DFT results

DD-PBE0 on HSE06 geometries predicts that S on O's site next to S on O's site in wurtzite ZnO (space group P63mc) (charge +1, spin 1/2, about Cs symmetry, nucleus: Zn with 2 O at 1.89 Å and 2 S at 2.27 Å, 2.27 Å from the atom with the most spin) (remark: this charge is never the stable one; the sign means little, as η is near 1) has a ⁶⁷Zn electric quadrupole coupling e²qQ/h of -34.4 MHz. DD-PBE0 on HSE06 geometries gives the Zn_Al–Cu_i complex in sapphire (Al2O3) (charge +1, spin 1/2, about C1 symmetry, nucleus: Zn with 6 O at 1.93 to 2.13 Å and 1 Cu at 2.18 Å, part of the defect, 2.18 Å from the atom with the most spin) a ⁶⁷Zn electric quadrupole coupling e²qQ/h of -2.09 MHz and a ∫(ρ↑ − ρ↓) dV over the atom's Voronoi cell of -0.004 electrons. PBEsol on HSE06 geometries gives Tc substituting for Ga in IGZO (space group No. 10) (Ga and Zn ordered in rows, charge 0, spin 2, about Cs symmetry, nucleus: Zn with 4 O at 1.97 to 2.03 Å, 3.14 Å from the atom with the most spin, mean of 2 alike) a ⁶⁷Zn electric quadrupole coupling e²qQ/h of 10.2 MHz and a ∫(ρ↑ − ρ↓) dV over the atom's Voronoi cell of 0.008 electrons. DD-PBE0 on HSE06 geometries gives Cd on Ga's site next to Zn on Ga's site in wurtzite GaN (space group P63mc) (charge -1, spin 1/2, about C1 symmetry, nucleus: Zn with 4 N at 2.00 to 2.02 Å, part of the defect, 2.01 Å from the atom with the most spin) a ⁶⁷Zn electric quadrupole coupling e²qQ/h of 17.0 MHz and a ∫(ρ↑ − ρ↓) dV over the atom's Voronoi cell of 0.028 electrons. r2SCAN on HSE06 geometries gives a Zn_Hf center in zircon-type HfO4Si (charge -1, spin 1/2, about Cs symmetry, nucleus: Zn with 6 O at 2.06 to 2.26 Å, part of the defect, 2.7 Å from the atom with the most spin) (remark: this charge is never the stable one) a ⁶⁷Zn electric quadrupole coupling e²qQ/h of 15.8 MHz and a ∫(ρ↑ − ρ↓) dV over the atom's Voronoi cell of 0.004 electrons. DD-PBE0 on HSE06 geometries gives the Zn_Si–Na_i complex in diamond cubic Si (space group Fd-3m, cubic) (charge 0, spin 1/2, about Cs symmetry, nucleus: Zn with 4 Si at 2.29 to 2.71 Å and 1 Na at 2.50 Å, part of the defect, 2.71 Å from the atom with the most spin) (remark: probably depends on the cell's size) a ⁶⁷Zn electric quadrupole coupling e²qQ/h of 36.9 MHz and a ∫(ρ↑ − ρ↓) dV over the atom's Voronoi cell of 0.082 electrons. DD-PBE0 on HSE06 geometries gives the N_O–Zn_Ga complex in β-Ga2O3 (space group C2/m, monoclinic) (charge +3, spin 1/2, on the Ga site with 4 O at a mean 1.84 Å and the O site with 3 Ga at a mean 1.91 Å, about Cs symmetry, nucleus: Zn with 3 O at 1.85 to 1.92 Å, part of the defect, 2.35 Å from the atom with the most spin) a ⁶⁷Zn electric quadrupole coupling e²qQ/h of 58.0 MHz and a ∫(ρ↑ − ρ↓) dV over the atom's Voronoi cell of 0.019 electrons. DD-PBE0 on HSE06 geometries predicts that Zn on Ga's site next to interstitial H in zinc-blende GaP (space group F-43m) (charge -1, spin 1/2, about Cs symmetry, nucleus: Zn with 4 P at 2.33 to 2.42 Å and 1 H at 2.44 Å, part of the defect, 3.89 Å from the atom with the most spin) (remark: this charge is never the stable one) has a ⁶⁷Zn electric quadrupole coupling e²qQ/h of 12.3 MHz and a ∫(ρ↑ − ρ↓) dV over the atom's Voronoi cell of 0.033 electrons. HSE06 gives the Zn_Al–Zn_Al complex in wurtzite AlN (charge +1, spin 3/2, about Cs symmetry, nucleus: Zn with 4 N at 1.93 to 2.17 Å, part of the defect, 2.17 Å from the atom with the most spin, mean of 2 alike) a ⁶⁷Zn electric quadrupole coupling e²qQ/h of 39.4 MHz, an EFG asymmetry parameter η of 0.89, a ∫(ρ↑ − ρ↓) dV over the atom's Voronoi cell of 0.088 electrons, a s contribution to the site's PAW-sphere spin magnetisation of -0.024 electrons, a PAW-sphere p spin population of the atom of 0.040 electrons and a d-orbital spin population in the atom's PAW sphere of 0.085 electrons. DD-PBE0 on HSE06 geometries gives N on O's site next to Zn on In's site in bixbyite In2O3 (space group Ia-3) (charge +2, spin 1, on the In site with 6 O at a mean 2.19 Å, about C1 symmetry, nucleus: Zn with 4 O at 1.98 to 2.10 Å and 1 N at 2.21 Å, part of the defect, 2.21 Å from the atom with the most spin) a ⁶⁷Zn electric quadrupole coupling e²qQ/h of 40.0 MHz and a ∫(ρ↑ − ρ↓) dV over the atom's Voronoi cell of 0.028 electrons.